We ran DFT (LDA) on neutral interstitial Li (Li_i) in Na2LiRhH6 (sodium lithium rhodium hydride) (P-3m1) (cell size N_atoms = 60) and found that its calculated largest spacing between adjacent energy levels near the Fermi level is 2.551 eV and its calculated HOMO-LUMO gap is 0.000 eV.
When intermetallic Sr3Pt4Zn4 (Immm) is calculated with GAM (remark: doubtful), the D(E) averaged from about 0.4 eV below to about 0.4 eV above EF is 0.355 states/eV per atom.
We ran DFT (r2SCAN) on a sheet of SiC and found that its EA is 2.3 eV.
We ran MS-PBEl on a Sn atom occupying a Bi lattice site (SnBi) in intermetallic Bi2Pd (Pa-3) (sublattice concentration 1/16) and found that its D(E) averaged from about 0.4 eV below to about 0.4 eV above EF is 0.479 states/eV per atom.
When Sr2Ir3AgGe4 (strontium iridium silver germanide) (C222) is calculated with rev-vdW-DF2, the D(E) averaged from about 0.4 eV below to about 0.4 eV above EF is 0.587 states/eV per atom.
We ran hybrid DFT (HSE06) on the intermetallic LaFeSn3 (100) surface (I4mm) (d_slab = 7.0 Å) and found that its D(E) averaged from about 0.2 eV below to about 0.2 eV above EF is 0.317 states/eV per atom, its spin polarization ratio near the Fermi energy is -30.72 % and its highest spin moment of any atom is 2.953 μB.
We ran hybrid DFT (HSE06) on an As atom occupying a P lattice site (AsP) (site 3 of 3) in SrPt4P6 (strontium platinum phosphide) (C2/c) (sublattice concentration 1/24) (remark: doubtful: it includes the strain energy of another functional's geometry) and found that its substitution energy E_sub is 0.3 eV.
We ran r²SCAN+D3(BJ)-ATM on Ti8C3N2 (C2/m) and found that its ΔHf is -1.2 eV atom⁻¹.